Computed values

rutile SnO2 in P42/mnm, N on O's site next to Ta on Sn's site, charge 0
functional: r²SCAN
O Bader charge (one atom, 2.1 Å from the defect center): -1.28 e
mean QTAIM charge q(O) of 2 atoms 2.3 Å from the centre of the defect: -1.28 e
O Bader charge (one atom, 2.4 Å from the defect center): -1.27 e
Sn Bader charge (one atom, 2.5 Å from the defect center): 2.52 e
Sn Bader charge (one atom, 2.8 Å from the defect center): 2.52 e
mean QTAIM charge q(O) of 3 atoms 3.1 Å from the centre of the defect: -1.29 e

adsorbate-free CoSi$_2$(111) cut to expose an intact Si-Co-Si sandwich layer, O atom (bonded to C, and to Si of the surface; O-C 1.28 Å, O-surface Si 1.82 Å) of intact adsorbed W(CO)6, adsorbate coverage of 0.91 per nm²
functional: r2SCAN on r2SCAN+rVV10 geometries
remark: partly dissociated, with a bond stretched by over 18%; at best metastable, as a reacted form is lower
Bader effective charge of oxygen in the ground state: -1.32 e
net Bader charge of the core-ionized oxygen atom, core-hole charge included: -0.84 e
Bader electrons gained by the adsorbate upon core-hole creation (overestimates the charge transfer): 0.80

OH-terminated α-cristobalite SiO$_2$(101) bearing 4.9 single Si–OH groups per square nanometer, O atom (in a molecule with no bond to the surface; bonded to H and S; donating an H bond to O) of intact adsorbed MeSO3H, adsorbate coverage of 0.61 per nm²
functional: r2SCAN on r2SCAN+rVV10 geometries
Bader effective charge of oxygen in the ground state: -1.32 e
net Bader charge of the core-ionized oxygen atom, core-hole charge included: -0.84 e
Bader electrons gained by the adsorbate upon core-hole creation (overestimates the charge transfer): 0.10

bare, distorted (100) surface of cubic TaN, O atom (bonded to Ta of the surface) of reacted N2O (split into N2 (on Ta) and O (on Ta)), adsorbate coverage of 0.65 per nm²
functional: r2SCAN on r2SCAN+rVV10 geometries
remark: the thin slab distorts; the surface is metastable, as it has a lower form; other products may be lower
Bader effective charge of oxygen in the ground state: -0.95 e
net Bader charge of the core-ionized oxygen atom, core-hole charge included: -0.62 e
Bader electrons gained by the adsorbate upon core-hole creation (overestimates the charge transfer): 0.72

amorphous InGaZnO4 with 6.9 OH per nm², O atom (bonded to C and Al, and to Ga of the surface) of intact adsorbed AlMe2(OiPr), coverage 0.86 per nm²
functional: r2SCAN on r2SCAN+rVV10 geometries
remark: one small patch, and a learned potential made the glass; the surface is metastable, as it has a lower form; a bond of the surface opens
Bader effective charge of oxygen in the ground state: -1.33 e
net Bader charge of the core-ionized oxygen atom, core-hole charge included: -0.79 e
Bader electrons gained by the adsorbate upon core-hole creation (overestimates the charge transfer): 0.19

pristine (010) facet of Pnma NiSi (smallest lattice constant b), O atom (bonded to C; one of 2 alike) of intact adsorbed CoCp(CO)2, adsorbate coverage of 0.89 per nm²
functional: r2SCAN on r2SCAN+rVV10 geometries
remark: the thin slab distorts; the surface is metastable, as it has a lower form; partly dissociated, with a bond stretched by over 18%; a bond of the surface opens
Bader effective charge of oxygen in the ground state: -1.14 e
net Bader charge of the core-ionized oxygen atom, core-hole charge included: -0.74 e
Bader electrons gained by the adsorbate upon core-hole creation (overestimates the charge transfer): 0.93
peak-to-peak variation of the initial-state oxygen 1s shift among like atoms: 0.29 eV

OH-terminated m-ZrO$_2$($\bar{1}$11) (4.5 bridging OH nm⁻²), O atom (in C6H18N3O3Zr; bonded to H and O; accepting an H bond from O, donating an H bond to O) of the adsorbed product of the step O-Zr(NMe2)3* + O3 → O-Zr(NMe2)2(NMeCH2-OOOH)* (earlier: Zr(NMe2)4 binds at O-H and loses NMe2 as HNMe2), adsorbate coverage of 0.75 per nm²
functional: r2SCAN on r2SCAN+rVV10 geometries
remark: the product may have lower forms
Bader effective charge of oxygen in the ground state: -0.67 e

bare monoclinic HfO2(001), O atom (in C5H7O2; bonded to C, and to 2 Hf of the surface) of reacted acetylacetone (enol) (split into C5H7O2 (on Hf) and H (on O)), coverage 0.95 per nm²
functional: r2SCAN on r2SCAN+rVV10 geometries
remark: the surface is metastable, as it has a lower form; other products may be lower
Bader effective charge of oxygen in the ground state: -1.25 e
net Bader charge of the core-ionized oxygen atom, core-hole charge included: -0.76 e
Bader electrons gained by the adsorbate upon core-hole creation (overestimates the charge transfer): 0.20

bare Co(0001), O atom (in CO; bonded to C) of reacted W(CO)6 (split into C5O5W (on Co) and CO (on Co)), coverage 1.19 per nm²
functional: r2SCAN on r2SCAN+rVV10 geometries
remark: other products may be lower
Bader effective charge of oxygen in the ground state: -1.14 e
net Bader charge of the core-ionized oxygen atom, core-hole charge included: -0.72 e
Bader electrons gained by the adsorbate upon core-hole creation (overestimates the charge transfer): 1.03

hexagonal La$_2$O$_3$(0001) hydroxylated to 10.0 OH groups/nm², surface O atom (bonded to 2 La, and to Zr of the adsorbate; level with the adsorbate-free surface's top heavy atom) beside the adsorbed product of the step O-H* + ZrCp(NMe2)3 → O-Zr(C5H5)(NMe2)2* + HNMe2, adsorbate coverage of 0.83 per nm²
functional: r2SCAN on r2SCAN+rVV10 geometries
remark: one of several forms of this termination; the surface is metastable, as it has a lower form; the product may have lower forms; a little less sure, as it converged slowly
net Bader charge of the core-ionized oxygen atom, core-hole charge included: -0.79 e

amorphous Al$_2$O$_3$ with 7.2 OH groups/nm², surface O atom (bonded to 2 Al, and to Al of the adsorbate; accepting an H bond from O; 1.3 Å below the adsorbate-free surface's top heavy atom) beside reacted Al(NMe2)3 (turned into C6H19AlN3 (with H from the slab, on Al and O)), adsorbate coverage of 0.90 per nm²
functional: r2SCAN on r2SCAN+rVV10 geometries
remark: one small patch, and a learned potential made the glass; the surface is metastable, as it has a lower form; other products may be lower
Bader effective charge of oxygen in the ground state: -1.64 e
net Bader charge of the core-ionized oxygen atom, core-hole charge included: -0.94 e

bixbyite In2O3 in Ia-3, N on O's site next to W on In's site, charge +2, on the In site with 6 O at 2.13 to 2.23 Å
functional: r²SCAN
O Bader charge (one atom, 3.2 Å from the defect center): -1.28 e
mean QTAIM charge q(O) of 2 atoms 3.5 Å from the centre of the defect: -1.27 e
O Bader charge (one atom, 3.6 Å from the defect center): -1.28 e
mean QTAIM charge q(O) of 2 atoms 3.7 Å from the centre of the defect: -1.28 e
In Bader charge (one atom, 3.7 Å from the defect center): 1.94 e
O Bader charge (one atom, 3.8 Å from the defect center): -1.28 e

sinoite (Si$_2$N$_2$O), O–vacancy complex (O$_{\mathrm{N}}$–V$_{\mathrm{Si}}$), charge -1, atom: O with 2 Si at 1.62 to 1.63 Å, part of the defect
functional: r²SCAN
ground-state partial charge on oxygen from Bader analysis: -1.62 e
Bader charge difference Δq of O (defective minus pristine crystal): 0.02 e

bare Mo(110), O atom (bonded to H and C, and to Mo of the surface) of intact adsorbed EtCOOH, coverage 0.89 per nm²
functional: r2SCAN on r2SCAN+rVV10 geometries
Bader effective charge of oxygen in the ground state: -1.23 e
net Bader charge of the core-ionized oxygen atom, core-hole charge included: -0.83 e
Bader electrons gained by the adsorbate upon core-hole creation (overestimates the charge transfer): 0.56

zincite (ZnO), Cu–H complex (Cu$_{\mathrm{Zn}}$–H$_{\mathrm{i}}$), charge state 0
functional: r²SCAN
O Bader charge (one atom, 1.9 Å from the defect center): -1.28 e
mean QTAIM charge q(O) of 3 atoms 2.2 Å from the centre of the defect: -1.24 e
Zn Bader charge (one atom, 3.0 Å from the defect center): 1.28 e
O Bader charge (one atom, 3.0 Å from the defect center): -1.27 e
mean QTAIM charge q(Zn) of 2 atoms 3.1 Å from the centre of the defect: 1.27 e
mean QTAIM charge q(Zn) of 2 atoms 3.2 Å from the centre of the defect: 1.28 e

argutite (GeO$_2$), Si–vacancy complex (Si$_{\mathrm{Ge}}$–V$_{\mathrm{O}}$), charge 0, atom: O with 1 Si at 1.67 Å and 2 Ge at 1.90 Å, 1.7 Å from the defect
functional: r²SCAN
remark: the vacancy's electrons may be shared out unevenly
ground-state partial charge on oxygen from Bader analysis: -1.45 e
Bader charge difference Δq of O (defective minus pristine crystal): -0.16 e

(OH + H)/Si(100)-(2×1) (one pair per dimer, all OH on one side of the row), surface O atom (bonded to H and Si, and to Zr of the adsorbate; donating an H bond to N; level with the adsorbate-free surface's top heavy atom) beside intact adsorbed Zr(NMe2)4, adsorbate coverage of 0.85 per nm²
functional: r2SCAN on r2SCAN+rVV10 geometries
remark: at best metastable, as a reacted form is lower
Bader effective charge of oxygen in the ground state: -1.53 e
net Bader charge of the core-ionized oxygen atom, core-hole charge included: -0.94 e

0.25 ML O(fcc)/Ir(111)-(2×2), surface O atom (bonded to 3 Ir, and to Zr of the adsorbate; 0.2 Å above the adsorbate-free surface's top heavy atom) beside intact adsorbed ZrCp(NMe2)3, adsorbate coverage of 0.98 per nm²
functional: r2SCAN on r2SCAN+rVV10 geometries
Bader effective charge of oxygen in the ground state: -1.00 e
net Bader charge of the core-ionized oxygen atom, core-hole charge included: -0.74 e

pristine RuAl (110) facet, O atom (bonded to S, and to Ru of the surface) of intact adsorbed SOCl2, adsorbate coverage of 1.00 per nm²
functional: r2SCAN on r2SCAN+rVV10 geometries
remark: partly dissociated, with a bond stretched by over 18%; at best metastable, as a reacted form is lower
Bader effective charge of oxygen in the ground state: -1.13 e
net Bader charge of the core-ionized oxygen atom, core-hole charge included: -0.75 e
Bader electrons gained by the adsorbate upon core-hole creation (overestimates the charge transfer): 0.71

pristine TiN (100) facet, O atom (bonded to O, and to Ti of the surface; one of 2 alike) of intact adsorbed O2, adsorbate coverage of 0.86 per nm²
functional: r2SCAN on r2SCAN+rVV10 geometries
Bader effective charge of oxygen in the ground state: -0.55 e
net Bader charge of the core-ionized oxygen atom, core-hole charge included: -0.39 e
Bader electrons gained by the adsorbate upon core-hole creation (overestimates the charge transfer): 0.76

HfSiO$_4$ in I4$_1$/amd, H–H complex (H$_{\mathrm{i}}$–H$_{\mathrm{i}}$), charge state 0
functional: r²SCAN
mean QTAIM charge q(O) of 2 atoms 2.1 Å from the centre of the defect: -1.49 e
mean QTAIM charge q(O) of 2 atoms 2.2 Å from the centre of the defect: -1.48 e
Hf Bader charge (one atom, 2.2 Å from the defect center): 2.73 e
mean QTAIM charge q(O) of 2 atoms 2.4 Å from the centre of the defect: -1.48 e
Si Bader charge (one atom, 2.5 Å from the defect center): 3.18 e
mean QTAIM charge q(Hf) of 2 atoms 2.8 Å from the centre of the defect: 2.73 e

Si0.5Ge0.5(100)-(2×1), with one H on each dimer atom, O atom (in Cl2HMoO; bonded to Mo) of reacted MoO2Cl2 (split into Cl2HMoO (with H from the slab, on Ge) and O (on Si)), coverage 0.82 per nm²
functional: r2SCAN on r2SCAN+rVV10 geometries
remark: one random arrangement of the alloy; other products may be lower; less sure, as electrons probably drifted into a level that the hole pulls down
net Bader charge of the core-ionized oxygen atom, core-hole charge included: -0.51 e
Bader electrons gained by the adsorbate upon core-hole creation (overestimates the charge transfer): 0.59

amorphous Al2O3 between TaN(001) electrodes with 4.8 more O per nm², O atom (bonded to 3 Al at 1.81 to 1.86 Å; 5.1 Å into the amorphous Al2O3 from the electrode's outer plane) in a stack
functional: r²SCAN
remark: one small model of the interface; the stack has a lower, rebuilt form
Bader atomic charge Q$_B$(O) in the electronic ground state: -1.72 e
increase in electron population on the core-hole atom from states within about 1 eV of the Fermi energy: 0.00

beta-Ga2O3 in C2/m, interstitial N, charge +3, atom: O with 1 N at 1.39 Å and 1 Ga at 1.96 Å, 1.4 Å from the defect
functional: r²SCAN
remark: metastable, as the same atoms form a lower defect
ground-state partial charge on oxygen from Bader analysis: -0.83 e
Bader charge difference Δq of O (defective minus pristine crystal): 0.47 e

bare Rh(111), O atom (bonded to H and C) of intact adsorbed acetic acid, coverage 1.01 per nm²
functional: r2SCAN on r2SCAN+rVV10 geometries
Bader effective charge of oxygen in the ground state: -1.23 e
net Bader charge of the core-ionized oxygen atom, core-hole charge included: -0.78 e
Bader electrons gained by the adsorbate upon core-hole creation (overestimates the charge transfer): 0.59

hydroxylated (001) face of anatase-phase TiO$_2$ bearing 4.7 terminal OH groups per square nanometer, surface O atom (bonded to Ti, and to Hf of the adsorbate; 0.2 Å below the adsorbate-free surface's top heavy atom) beside the adsorbed product of the step O-H* + HfCl4 → O-HfCl3* + HCl, adsorbate coverage of 0.78 per nm²
functional: r2SCAN on r2SCAN+rVV10 geometries
remark: the real surface's full reconstruction is left out; the product may have lower forms
Bader effective charge of oxygen in the ground state: -1.13 e
net Bader charge of the core-ionized oxygen atom, core-hole charge included: -0.70 e

monoclinic HfO$_2$(010) slab contacted on both sides by TiN(001), with a surplus of 7.5 O atoms nm⁻², O atom (bonded to 1 Ti at 1.96 Å and 2 Hf at 2.14 to 2.17 Å; 2.8 Å from the defect's centre; 1.9 Å into the monoclinic HfO2(010) from the electrode's outer plane) at an N vacancy (in the electrode's outer plane) in a stack
functional: r²SCAN
remark: one small model of the interface; includes a wider rearrangement of the stack; atoms move off their sites
Bader atomic charge Q$_B$(O) in the electronic ground state: -1.32 e
increase in electron population on the core-hole atom from states within about 1 eV of the Fermi energy: 0.00

tetragonal SrTiO$_3$ in I4/mcm, Zn-for-Ti substitution (Zn$_{\mathrm{Ti}}$), charge state -2
functional: r²SCAN
mean QTAIM charge q(O) of 6 atoms 2.0 Å from the centre of the defect: -1.29 e
mean QTAIM charge q(Sr) of 4 atoms 3.3 Å from the centre of the defect: 1.62 e
mean QTAIM charge q(Sr) of 4 atoms 3.4 Å from the centre of the defect: 1.62 e
mean QTAIM charge q(Ti) of 6 atoms 3.9 Å from the centre of the defect: 2.28 e